Relaxed structures from a DFT study of Mn substituting for Al at the coincidence interface of Al-terminated θ-CuAl2(001) with two sheets of graphene

They can include metastable forms and reference structures, such as a clean host or a free molecule. Learned potentials proposed many of the starting structures, and made any amorphous part.

A periodic cell (Al59C80Cu30Mn, net moment 3.8 μB), relaxed in r2SCAN+rVV10 with the first 58 atoms held:
170
Lattice="5.9905 5.9905 0 -11.981 5.9905 0 -0.4196 -0.4196 19.7198" pbc="T T T"
C -1.664 1.918 14.944
C -3.055 2.309 14.935
C 0.729 2.502 14.941
C -0.66 2.914 14.92
C -5.859 3.106 14.927
C -7.25 3.51 14.918
C -1.061 4.307 14.917
C -2.451 4.716 14.936
C -7.655 4.902 14.927
C -9.041 5.315 14.938
C -0.06 5.302 14.94
C -5.254 5.507 14.93
C 3.722 5.499 14.941
C 2.335 5.91 14.925
C -2.864 6.102 14.932
C -4.254 6.506 14.918
C -9.45 6.704 14.92
C -10.842 7.105 14.925
C 1.934 7.302 14.92
C -8.452 7.706 14.935
C 0.545 7.71 14.938
C -4.659 7.897 14.932
C -6.044 8.309 14.936
C -2.257 8.504 14.942
C -8.843 9.097 14.944
C -6.454 9.7 14.917
C -7.846 10.1 14.92
C -5.459 10.701 14.94
C -1.261 0.516 14.996
C 1.737 3.51 14.996
C -3.456 3.708 14.985
C -4.858 4.113 14.963
C 1.332 4.911 14.953
C -6.648 5.902 14.963
C -11.84 6.102 14.953
C -0.46 6.701 14.998
C -1.862 7.109 14.981
C -7.053 7.305 14.985
C -3.652 8.898 14.981
C -4.059 10.301 14.998
Cu -1.098 0.675 17.244
Cu 1.895 3.673 17.244
Cu -3.961 3.789 17.232
Cu -6.971 6.799 17.232
Cu -0.973 6.787 17.231
Cu -3.974 9.788 17.231
Al -3.086 1.701 18.49
Al -6.033 2.825 18.484
Al -0.11 2.755 18.494
Al -7.935 4.728 18.484
Al -1.942 4.727 18.487
Al 3.975 4.66 18.494
Al -10.982 5.792 18.486
Al -4.933 5.828 18.483
Al 1.022 5.769 18.486
Al -9.06 7.675 18.49
Al -3.03 7.73 18.478
Al -6.034 8.819 18.487
Al 1.441 2.104 1.121
Al -1.55 3.219 1.104
Al -5.634 5.137 1.089
Al 0.339 5.124 1.115
Al -8.625 6.225 1.085
Al -2.635 6.229 1.097
Al 3.328 6.206 1.112
Al -4.528 8.123 1.084
Al 1.456 8.128 1.104
Al -7.549 9.216 1.105
Al -1.537 9.232 1.109
Al -5.647 11.109 1.115
Cu -0.606 1.175 2.305
Cu -3.591 4.183 2.284
Cu 2.383 4.16 2.305
Cu -6.583 7.182 2.267
Cu -0.595 7.179 2.287
Cu -3.596 10.171 2.272
Al -2.646 2.157 3.479
Al -5.648 3.243 3.464
Al 0.344 3.218 3.497
Al 4.406 5.148 3.5
Al -7.588 5.182 3.499
Al -1.573 5.157 3.485
Al -10.539 6.213 3.501
Al -4.56 6.217 3.454
Al 1.422 6.22 3.479
Al -8.627 8.12 3.498
Al -2.639 8.14 3.456
Al -5.638 9.219 3.451
Cu -0.628 1.194 4.698
Cu -3.62 4.196 4.681
Cu 2.373 4.199 4.697
Cu -6.565 7.212 4.656
Cu -0.618 7.204 4.684
Cu -3.632 10.141 4.662
Al -4.565 2.153 5.848
Al -5.688 5.168 5.818
Al -2.665 6.24 5.844
Mn -8.68 6.266 5.793
Al -4.557 8.132 5.832
Al -7.555 9.218 5.843
Al -1.588 9.265 5.829
Al -5.639 11.134 5.847
Al 1.43 2.142 5.861
Al -1.565 3.247 5.852
Al 0.325 5.147 5.851
Al 3.32 6.243 5.87
Cu -3.626 4.205 7.126
Cu -6.594 7.214 7.114
Cu -0.633 7.21 7.131
Cu -3.631 10.17 7.12
Cu -0.633 1.202 7.161
Cu 2.38 4.21 7.157
Al -7.581 5.178 8.032
Al -2.724 2.132 8.103
Al -5.731 3.327 8.072
Al 0.315 3.266 8.123
Al -1.534 5.115 8.093
Al 4.505 5.067 8.086
Al -10.508 6.267 8.078
Al -4.553 6.264 8.093
Al 1.433 6.286 8.11
Al -8.684 8.094 8.073
Al -2.718 8.104 8.084
Al -5.641 9.22 8.131
C -1.239 0.612 11.619
C -2.631 1.015 11.616
C 1.156 1.212 11.618
C -0.236 1.615 11.619
C 2.159 2.214 11.62
C -3.036 2.408 11.608
C -4.43 2.813 11.608
C -0.64 3.008 11.617
C -2.033 3.412 11.61
C -7.23 3.607 11.622
C 1.756 3.607 11.621
C -8.622 4.011 11.617
C 0.363 4.011 11.618
C -4.834 4.206 11.617
C 4.152 4.206 11.614
C -6.227 4.61 11.624
C 2.76 4.61 11.617
C -2.438 4.805 11.606
C -3.831 5.209 11.613
C 5.156 5.209 11.615
C -9.026 5.404 11.609
C -0.041 5.404 11.612
C -10.42 5.809 11.608
C -1.434 5.809 11.607
C -6.63 6.002 11.618
C 2.356 6.002 11.614
C -8.023 6.407 11.61
C 0.963 6.407 11.606
C -4.235 6.602 11.618
C -5.627 7.006 11.614
C -1.839 7.202 11.616
C -3.231 7.606 11.622
C -8.428 7.8 11.611
C 0.558 7.801 11.607
C -0.835 8.205 11.616
C -6.032 8.399 11.607
C -7.425 8.804 11.61
C -3.634 8.998 11.617
C -5.028 9.403 11.607
C -5.433 10.796 11.612
Cu -1.04 0.734 19.626
Cu 1.948 3.729 19.626
Cu -4 3.767 19.604
Cu -6.994 6.767 19.596
Cu -1.005 6.765 19.608
Cu -4.001 9.755 19.602

A periodic cell (Al59C80Cu30Mn, net moment 3.9 μB), relaxed in r2SCAN+rVV10 with the first 58 atoms held:
170
Lattice="5.9905 5.9905 0 -11.981 5.9905 0 -0.4196 -0.4196 19.7198" pbc="T T T"
C -1.664 1.918 14.944
C -3.055 2.309 14.935
C 0.729 2.502 14.941
C -0.66 2.914 14.92
C -5.859 3.106 14.927
C -7.25 3.51 14.918
C -1.061 4.307 14.917
C -2.451 4.716 14.936
C -7.655 4.902 14.927
C -9.041 5.315 14.938
C -0.06 5.302 14.94
C -5.254 5.507 14.93
C 3.722 5.499 14.941
C 2.335 5.91 14.925
C -2.864 6.102 14.932
C -4.254 6.506 14.918
C -9.45 6.704 14.92
C -10.842 7.105 14.925
C 1.934 7.302 14.92
C -8.452 7.706 14.935
C 0.545 7.71 14.938
C -4.659 7.897 14.932
C -6.044 8.309 14.936
C -2.257 8.504 14.942
C -8.843 9.097 14.944
C -6.454 9.7 14.917
C -7.846 10.1 14.92
C -5.459 10.701 14.94
C -1.261 0.516 14.996
C 1.737 3.51 14.996
C -3.456 3.708 14.985
C -4.858 4.113 14.963
C 1.332 4.911 14.953
C -6.648 5.902 14.963
C -11.84 6.102 14.953
C -0.46 6.701 14.998
C -1.862 7.109 14.981
C -7.053 7.305 14.985
C -3.652 8.898 14.981
C -4.059 10.301 14.998
Cu -1.098 0.675 17.244
Cu 1.895 3.673 17.244
Cu -3.961 3.789 17.232
Cu -6.971 6.799 17.232
Cu -0.973 6.787 17.231
Cu -3.974 9.788 17.231
Al -3.086 1.701 18.49
Al -6.033 2.825 18.484
Al -0.11 2.755 18.494
Al -7.935 4.728 18.484
Al -1.942 4.727 18.487
Al 3.975 4.66 18.494
Al -10.982 5.792 18.486
Al -4.933 5.828 18.483
Al 1.022 5.769 18.486
Al -9.06 7.675 18.49
Al -3.03 7.73 18.478
Al -6.034 8.819 18.487
Al 1.438 2.105 1.095
Al -1.549 3.216 1.105
Al -5.633 5.135 1.092
Al 0.34 5.122 1.115
Al -8.627 6.226 1.097
Al -2.637 6.231 1.1
Al 3.333 6.199 1.1
Al -4.533 8.128 1.104
Al 1.466 8.115 1.107
Al -7.548 9.216 1.103
Al -1.536 9.228 1.11
Al -5.647 11.106 1.111
Cu -0.606 1.173 2.284
Cu -3.591 4.173 2.287
Cu 2.382 4.159 2.285
Cu -6.587 7.178 2.284
Cu -0.586 7.175 2.292
Cu -3.592 10.173 2.288
Al -2.634 2.127 3.498
Al -5.635 3.225 3.477
Al 0.351 3.209 3.471
Al -1.567 5.149 3.48
Al -7.564 5.156 3.483
Al 4.385 5.167 3.518
Al -10.553 6.211 3.468
Al -4.565 6.22 3.465
Al 1.448 6.203 3.503
Al -8.631 8.132 3.467
Al -2.64 8.147 3.469
Al -5.648 9.23 3.466
Cu -0.576 1.209 4.678
Cu 2.355 4.142 4.681
Cu -3.606 4.197 4.672
Cu -6.604 7.198 4.681
Cu -0.622 7.186 4.679
Cu -3.617 10.179 4.686
Al -4.547 2.132 5.832
Al -1.56 3.223 5.843
Al -5.659 5.136 5.827
Al 0.348 5.143 5.85
Al -2.669 6.242 5.837
Mn 3.31 6.247 5.823
Al -4.564 8.137 5.844
Al -1.557 9.233 5.843
Al -7.579 9.256 5.841
Al -5.68 11.151 5.838
Al 1.431 2.137 5.864
Al -8.653 6.235 5.851
Cu -3.609 4.203 7.115
Cu -6.617 7.196 7.127
Cu -0.631 7.192 7.129
Cu -3.611 10.185 7.133
Cu -0.6 1.219 7.15
Cu 2.355 4.174 7.154
Al 4.429 5.14 8.043
Al -2.703 2.115 8.07
Al -5.625 3.221 8.125
Al 0.287 3.285 8.116
Al -7.48 5.076 8.074
Al -1.547 5.124 8.099
Al -10.526 6.253 8.116
Al -4.555 6.256 8.093
Al 1.462 6.28 8.076
Al -8.693 8.095 8.107
Al -2.722 8.094 8.08
Al -5.702 9.283 8.09
C -1.235 0.537 11.621
C -0.232 1.54 11.619
C -3.032 2.333 11.614
C -4.426 2.738 11.617
C -0.637 2.933 11.617
C -2.029 3.337 11.613
C -7.226 3.532 11.629
C 1.76 3.532 11.621
C 0.367 3.937 11.618
C -4.83 4.131 11.624
C -6.223 4.535 11.631
C 2.764 4.535 11.618
C -2.434 4.73 11.61
C -3.827 5.135 11.618
C -9.023 5.329 11.611
C -0.037 5.329 11.615
C -10.416 5.734 11.608
C -1.43 5.734 11.611
C -6.627 5.928 11.621
C 2.36 5.928 11.616
C -8.02 6.332 11.612
C 0.966 6.332 11.611
C -4.231 6.527 11.621
C -5.623 6.931 11.616
C 3.363 6.931 11.619
C -10.821 7.128 11.616
C -1.835 7.127 11.621
C -3.227 7.531 11.625
C -8.425 7.726 11.611
C 0.561 7.726 11.616
C -9.818 8.13 11.619
C -0.831 8.13 11.623
C -6.028 8.324 11.608
C -7.421 8.729 11.611
C -3.631 8.923 11.619
C -5.024 9.328 11.608
C -2.628 9.927 11.62
C -7.825 10.122 11.616
C -5.429 10.721 11.613
C -6.822 11.125 11.618
Cu -1.04 0.733 19.612
Cu 1.947 3.728 19.613
Cu -4 3.764 19.61
Cu -6.995 6.765 19.603
Cu -1.003 6.765 19.615
Cu -3.999 9.755 19.608

A periodic cell (Al59C80Cu30Mn, net moment 4.2 μB), relaxed in r2SCAN+rVV10 with the first 58 atoms held:
170
Lattice="5.9905 5.9905 0 -11.981 5.9905 0 -0.4196 -0.4196 19.7198" pbc="T T T"
C -1.664 1.918 14.944
C -3.055 2.309 14.935
C 0.729 2.502 14.941
C -0.66 2.914 14.92
C -5.859 3.106 14.927
C -7.25 3.51 14.918
C -1.061 4.307 14.917
C -2.451 4.716 14.936
C -7.655 4.902 14.927
C -9.041 5.315 14.938
C -0.06 5.302 14.94
C -5.254 5.507 14.93
C 3.722 5.499 14.941
C 2.335 5.91 14.925
C -2.864 6.102 14.932
C -4.254 6.506 14.918
C -9.45 6.704 14.92
C -10.842 7.105 14.925
C 1.934 7.302 14.92
C -8.452 7.706 14.935
C 0.545 7.71 14.938
C -4.659 7.897 14.932
C -6.044 8.309 14.936
C -2.257 8.504 14.942
C -8.843 9.097 14.944
C -6.454 9.7 14.917
C -7.846 10.1 14.92
C -5.459 10.701 14.94
C -1.261 0.516 14.996
C 1.737 3.51 14.996
C -3.456 3.708 14.985
C -4.858 4.113 14.963
C 1.332 4.911 14.953
C -6.648 5.902 14.963
C -11.84 6.102 14.953
C -0.46 6.701 14.998
C -1.862 7.109 14.981
C -7.053 7.305 14.985
C -3.652 8.898 14.981
C -4.059 10.301 14.998
Cu -1.098 0.675 17.244
Cu 1.895 3.673 17.244
Cu -3.961 3.789 17.232
Cu -6.971 6.799 17.232
Cu -0.973 6.787 17.231
Cu -3.974 9.788 17.231
Al -3.086 1.701 18.49
Al -6.033 2.825 18.484
Al -0.11 2.755 18.494
Al -7.935 4.728 18.484
Al -1.942 4.727 18.487
Al 3.975 4.66 18.494
Al -10.982 5.792 18.486
Al -4.933 5.828 18.483
Al 1.022 5.769 18.486
Al -9.06 7.675 18.49
Al -3.03 7.73 18.478
Al -6.034 8.819 18.487
Al 1.431 2.112 1.11
Al -1.549 3.22 1.105
Al -5.627 5.133 1.087
Al 0.337 5.128 1.11
Al -8.633 6.229 1.093
Al -2.636 6.23 1.108
Al 3.325 6.212 1.105
Al -4.529 8.125 1.094
Al 1.454 8.129 1.109
Al -7.544 9.219 1.091
Al -1.533 9.227 1.109
Al -5.646 11.108 1.107
Cu -0.617 1.175 2.295
Cu -3.588 4.182 2.296
Cu 2.38 4.171 2.289
Cu -6.585 7.173 2.271
Cu -0.594 7.177 2.3
Cu -3.593 10.171 2.28
Al -2.634 2.153 3.492
Al -5.617 3.213 3.494
Al 0.35 3.21 3.483
Al -7.552 5.14 3.461
Al 4.42 5.14 3.485
Al -1.565 5.153 3.5
Al -10.557 6.211 3.479
Al -4.551 6.209 3.465
Al 1.428 6.219 3.48
Al -8.625 8.139 3.458
Al -2.627 8.142 3.477
Al -5.632 9.215 3.461
Cu -0.596 1.185 4.694
Cu -3.595 4.185 4.703
Cu 2.386 4.19 4.675
Cu -6.585 7.18 4.65
Cu -0.602 7.184 4.707
Cu -3.598 10.18 4.671
Al 1.466 2.143 5.846
Al -5.654 5.126 5.825
Al 3.33 6.246 5.837
Al -8.639 6.252 5.813
Al -4.531 8.114 5.808
Al -7.562 9.205 5.846
Al -1.572 9.236 5.849
Al -4.564 2.161 5.892
Al -1.548 3.215 5.866
Al 0.33 5.134 5.854
Al -2.632 6.215 5.879
Al -5.652 11.116 5.862
Cu 2.365 4.21 7.101
Cu -6.573 7.152 7.066
Cu -3.64 10.175 7.112
Cu -0.596 1.147 7.151
Cu -3.604 4.176 7.175
Cu -0.616 7.196 7.181
Al -2.65 2.102 8.13
Al -5.812 3.399 8.071
Al -1.456 5.029 8.097
Al 4.453 5.049 8.077
Al -4.524 6.266 8.083
Al 1.481 6.275 8.104
Al -10.39 6.356 8.065
Al -2.711 8.128 8.104
Al -5.676 9.183 8.088
Al 0.398 3.177 8.158
Al -7.673 5.261 8.182
Mn -8.529 8.224 8.268
C -1.193 0.545 11.626
C -2.585 0.949 11.624
C -0.189 1.548 11.624
C -2.99 2.342 11.615
C -4.383 2.747 11.616
C -0.594 2.941 11.622
C -1.986 3.346 11.616
C -7.183 3.54 11.633
C 1.802 3.541 11.625
C -8.575 3.944 11.626
C 0.41 3.945 11.623
C -4.787 4.139 11.625
C -6.18 4.543 11.634
C 2.806 4.544 11.623
C -2.391 4.738 11.613
C -3.784 5.143 11.62
C -8.98 5.337 11.618
C 0.006 5.338 11.618
C -10.373 5.742 11.616
C -1.387 5.742 11.613
C -6.583 5.936 11.625
C 2.403 5.936 11.621
C -7.977 6.339 11.614
C 1.009 6.341 11.613
C -4.188 6.535 11.624
C -5.58 6.939 11.618
C -10.779 7.135 11.621
C -1.792 7.135 11.624
C -3.184 7.539 11.629
C -8.382 7.734 11.608
C 0.604 7.734 11.615
C -9.775 8.139 11.619
C -0.789 8.139 11.624
C -5.985 8.332 11.609
C -7.378 8.738 11.61
C -3.588 8.931 11.624
C -4.981 9.336 11.612
C -7.782 10.13 11.619
C -5.386 10.729 11.616
C -6.779 11.134 11.621
Cu -1.042 0.733 19.618
Cu 1.948 3.73 19.616
Cu -3.997 3.767 19.61
Cu -6.995 6.763 19.599
Cu -1.006 6.766 19.614
Cu -3.998 9.756 19.606

A periodic cell (Al59C80Cu30Mn, net moment 4.1 μB), relaxed in r2SCAN+rVV10 with the first 58 atoms held:
170
Lattice="5.9905 5.9905 0 -11.981 5.9905 0 -0.4196 -0.4196 19.7198" pbc="T T T"
C -1.664 1.918 14.944
C -3.055 2.309 14.935
C 0.729 2.502 14.941
C -0.66 2.914 14.92
C -5.859 3.106 14.927
C -7.25 3.51 14.918
C -1.061 4.307 14.917
C -2.451 4.716 14.936
C -7.655 4.902 14.927
C -9.041 5.315 14.938
C -0.06 5.302 14.94
C -5.254 5.507 14.93
C 3.722 5.499 14.941
C 2.335 5.91 14.925
C -2.864 6.102 14.932
C -4.254 6.506 14.918
C -9.45 6.704 14.92
C -10.842 7.105 14.925
C 1.934 7.302 14.92
C -8.452 7.706 14.935
C 0.545 7.71 14.938
C -4.659 7.897 14.932
C -6.044 8.309 14.936
C -2.257 8.504 14.942
C -8.843 9.097 14.944
C -6.454 9.7 14.917
C -7.846 10.1 14.92
C -5.459 10.701 14.94
C -1.261 0.516 14.996
C 1.737 3.51 14.996
C -3.456 3.708 14.985
C -4.858 4.113 14.963
C 1.332 4.911 14.953
C -6.648 5.902 14.963
C -11.84 6.102 14.953
C -0.46 6.701 14.998
C -1.862 7.109 14.981
C -7.053 7.305 14.985
C -3.652 8.898 14.981
C -4.059 10.301 14.998
Cu -1.098 0.675 17.244
Cu 1.895 3.673 17.244
Cu -3.961 3.789 17.232
Cu -6.971 6.799 17.232
Cu -0.973 6.787 17.231
Cu -3.974 9.788 17.231
Al -3.086 1.701 18.49
Al -6.033 2.825 18.484
Al -0.11 2.755 18.494
Al -7.935 4.728 18.484
Al -1.942 4.727 18.487
Al 3.975 4.66 18.494
Al -10.982 5.792 18.486
Al -4.933 5.828 18.483
Al 1.022 5.769 18.486
Al -9.06 7.675 18.49
Al -3.03 7.73 18.478
Al -6.034 8.819 18.487
Al 1.433 2.112 1.12
Al -1.545 3.214 1.104
Al -5.63 5.134 1.086
Al 0.346 5.117 1.109
Al -8.631 6.232 1.094
Al -2.639 6.228 1.097
Al 3.331 6.203 1.12
Al -4.533 8.124 1.098
Al 1.461 8.121 1.095
Al -7.545 9.215 1.105
Al -1.53 9.229 1.099
Al -5.647 11.11 1.109
Cu -0.61 1.17 2.311
Cu -3.589 4.175 2.28
Cu 2.389 4.162 2.311
Cu -6.587 7.174 2.281
Cu -0.589 7.166 2.277
Cu -3.594 10.174 2.277
Al -2.628 2.143 3.488
Al -5.625 3.216 3.466
Al 0.368 3.196 3.514
Al -7.546 5.14 3.468
Al -1.556 5.131 3.466
Al 4.415 5.141 3.515
Al -10.554 6.215 3.478
Al -4.556 6.205 3.471
Al 1.443 6.198 3.479
Al -8.62 8.136 3.489
Al -2.626 8.137 3.451
Al -5.631 9.207 3.469
Cu -0.601 1.178 4.723
Cu -3.592 4.183 4.673
Cu 2.395 4.172 4.723
Cu -6.578 7.171 4.675
Cu -0.59 7.17 4.657
Cu -3.592 10.175 4.659
Al -4.522 2.112 5.815
Al -5.652 5.114 5.846
Al 0.343 5.118 5.845
Al -8.649 6.242 5.816
Al -2.641 6.242 5.821
Al -4.518 8.124 5.824
Al -1.565 9.195 5.841
Al -5.651 11.107 5.845
Al 1.425 2.155 5.914
Al -1.569 3.232 5.859
Al 3.37 6.196 5.912
Al -7.531 9.193 5.861
Cu -3.64 4.177 7.115
Cu -6.584 7.123 7.12
Cu -0.58 7.144 7.076
Cu -3.62 10.185 7.076
Cu -0.607 1.185 7.208
Cu 2.401 4.166 7.207
Al -2.703 2.144 8.126
Al -5.697 3.208 8.074
Al 0.176 3.394 8.09
Al 4.606 4.954 8.092
Al -7.553 5.065 8.074
Al -10.479 6.247 8.103
Al -4.416 6.341 8.059
Al 1.474 6.271 8.102
Al -8.619 8.068 8.131
Al -1.685 5.254 8.197
Mn -2.56 8.205 8.244
Al -5.516 9.084 8.195
C -1.249 0.606 11.62
C -2.642 1.009 11.618
C 1.146 1.206 11.614
C -0.246 1.61 11.617
C 2.149 2.209 11.617
C -3.046 2.402 11.612
C -4.44 2.808 11.612
C -0.65 3.002 11.617
C -2.043 3.406 11.613
C -7.239 3.602 11.627
C 1.746 3.601 11.62
C -8.632 4.006 11.62
C 0.353 4.006 11.618
C -4.844 4.2 11.62
C 4.142 4.2 11.615
C -6.237 4.605 11.628
C 2.749 4.604 11.617
C -2.448 4.799 11.609
C -3.841 5.204 11.617
C 5.145 5.204 11.616
C -9.036 5.398 11.612
C -0.051 5.398 11.614
C -10.43 5.803 11.607
C -1.444 5.802 11.608
C -6.641 5.997 11.621
C 2.346 5.996 11.615
C -8.034 6.401 11.613
C 0.953 6.401 11.608
C -4.245 6.596 11.619
C -5.637 7 11.618
C -1.849 7.196 11.617
C -3.241 7.6 11.62
C -8.439 7.795 11.611
C 0.548 7.795 11.611
C -0.845 8.2 11.619
C -6.042 8.393 11.61
C -7.435 8.798 11.612
C -3.645 8.993 11.618
C -5.038 9.398 11.609
C -5.443 10.79 11.613
Cu -1.042 0.733 19.624
Cu 1.953 3.729 19.626
Cu -3.997 3.766 19.603
Cu -6.995 6.765 19.603
Cu -1.005 6.762 19.605
Cu -3.998 9.755 19.605

A periodic cell (Al59C80Cu30Mn, net moment 4.1 μB), relaxed in r2SCAN+rVV10 with the first 58 atoms held:
170
Lattice="5.9905 5.9905 0 -11.981 5.9905 0 -0.4196 -0.4196 19.7198" pbc="T T T"
C -1.664 1.918 14.944
C -3.055 2.309 14.935
C 0.729 2.502 14.941
C -0.66 2.914 14.92
C -5.859 3.106 14.927
C -7.25 3.51 14.918
C -1.061 4.307 14.917
C -2.451 4.716 14.936
C -7.655 4.902 14.927
C -9.041 5.315 14.938
C -0.06 5.302 14.94
C -5.254 5.507 14.93
C 3.722 5.499 14.941
C 2.335 5.91 14.925
C -2.864 6.102 14.932
C -4.254 6.506 14.918
C -9.45 6.704 14.92
C -10.842 7.105 14.925
C 1.934 7.302 14.92
C -8.452 7.706 14.935
C 0.545 7.71 14.938
C -4.659 7.897 14.932
C -6.044 8.309 14.936
C -2.257 8.504 14.942
C -8.843 9.097 14.944
C -6.454 9.7 14.917
C -7.846 10.1 14.92
C -5.459 10.701 14.94
C -1.261 0.516 14.996
C 1.737 3.51 14.996
C -3.456 3.708 14.985
C -4.858 4.113 14.963
C 1.332 4.911 14.953
C -6.648 5.902 14.963
C -11.84 6.102 14.953
C -0.46 6.701 14.998
C -1.862 7.109 14.981
C -7.053 7.305 14.985
C -3.652 8.898 14.981
C -4.059 10.301 14.998
Cu -1.098 0.675 17.244
Cu 1.895 3.673 17.244
Cu -3.961 3.789 17.232
Cu -6.971 6.799 17.232
Cu -0.973 6.787 17.231
Cu -3.974 9.788 17.231
Al -3.086 1.701 18.49
Al -6.033 2.825 18.484
Al -0.11 2.755 18.494
Al -7.935 4.728 18.484
Al -1.942 4.727 18.487
Al 3.975 4.66 18.494
Al -10.982 5.792 18.486
Al -4.933 5.828 18.483
Al 1.022 5.769 18.486
Al -9.06 7.675 18.49
Al -3.03 7.73 18.478
Al -6.034 8.819 18.487
Al 1.433 2.111 1.12
Al -1.544 3.211 1.1
Al -5.633 5.132 1.081
Al 0.343 5.118 1.113
Al -8.631 6.23 1.095
Al -2.636 6.232 1.097
Al 3.331 6.202 1.119
Al -4.53 8.128 1.098
Al 1.461 8.12 1.094
Al -7.548 9.216 1.1
Al -1.534 9.226 1.105
Al -5.645 11.106 1.113
Cu -0.608 1.169 2.311
Cu -3.582 4.176 2.274
Cu 2.387 4.163 2.311
Cu -6.586 7.181 2.276
Cu -0.587 7.173 2.283
Cu -3.588 10.176 2.284
Al -2.629 2.133 3.476
Al -5.625 3.216 3.466
Al 0.366 3.194 3.514
Al -7.546 5.141 3.469
Al -1.55 5.138 3.468
Al 4.413 5.139 3.513
Al -10.555 6.205 3.49
Al -4.555 6.206 3.45
Al 1.434 6.198 3.489
Al -8.629 8.136 3.48
Al -2.625 8.138 3.473
Al -5.625 9.213 3.467
Cu -0.602 1.172 4.722
Cu -3.591 4.167 4.655
Cu 2.391 4.17 4.723
Cu -6.595 7.173 4.658
Cu -0.606 7.172 4.676
Cu -3.591 10.158 4.678
Al -4.528 2.108 5.814
Al -1.535 3.231 5.842
Al -5.619 5.147 5.838
Al -8.655 6.238 5.818
Al -2.667 6.216 5.82
Al -4.546 8.098 5.821
Al -7.534 9.224 5.847
Al 1.419 2.148 5.912
Al 0.341 5.149 5.861
Al 3.362 6.191 5.911
Al -1.533 9.227 5.852
Al -5.618 11.106 5.862
Cu -3.564 4.156 7.071
Cu -6.609 7.198 7.079
Cu -0.605 7.219 7.12
Cu -3.544 10.161 7.122
Cu -0.592 1.178 7.206
Cu 2.392 4.184 7.206
Al -2.706 2.097 8.095
Al -5.614 3.28 8.076
Al 0.187 3.398 8.09
Al 4.608 4.968 8.094
Al -7.471 5.137 8.071
Al -10.485 6.199 8.135
Al 1.424 6.268 8.133
Al -2.784 7.983 8.051
Al -8.671 8.064 8.1
Al -1.671 5.258 8.193
Al -5.514 9.101 8.189
Mn -4.641 6.118 8.258
C -1.289 0.605 11.618
C -2.681 1.008 11.617
C 1.106 1.205 11.614
C -0.286 1.608 11.617
C 2.109 2.208 11.615
C -3.086 2.401 11.609
C -4.48 2.806 11.61
C -0.69 3.001 11.615
C -2.083 3.405 11.609
C -7.28 3.6 11.625
C 1.706 3.6 11.619
C -8.672 4.004 11.62
C 0.313 4.004 11.618
C -4.885 4.199 11.617
C 4.102 4.199 11.613
C -6.277 4.603 11.627
C 2.71 4.603 11.617
C -2.487 4.797 11.605
C -3.881 5.202 11.607
C 5.106 5.203 11.615
C -9.076 5.397 11.612
C -0.09 5.397 11.615
C -10.47 5.802 11.608
C -1.483 5.802 11.608
C -6.681 5.995 11.618
C 2.306 5.995 11.615
C -8.074 6.399 11.611
C 0.913 6.4 11.609
C -4.285 6.595 11.61
C -5.678 6.999 11.61
C -1.888 7.195 11.619
C -3.28 7.599 11.62
C -8.479 7.793 11.608
C 0.507 7.794 11.611
C -0.885 8.198 11.619
C -6.082 8.392 11.606
C -7.475 8.797 11.608
C -3.684 8.991 11.62
C -5.078 9.396 11.609
C -5.483 10.789 11.613
Cu -1.04 0.729 19.624
Cu 1.949 3.73 19.626
Cu -3.997 3.767 19.601
Cu -6.995 6.765 19.601
Cu -1.005 6.762 19.608
Cu -3.998 9.756 19.608
